MoSTe (P-6m2), neutral S vacancy, 54-atom cell by HSE06 → calculated largest eigenvalue gap in the neighborhood of the Fermi level 0.601 eV, calculated gap between the highest occupied and lowest unoccupied levels 0.000 eV, net μ_spin per cell 4 Bohr magnetons, max. atomic spin moment ms 1.047 Bohr magnetons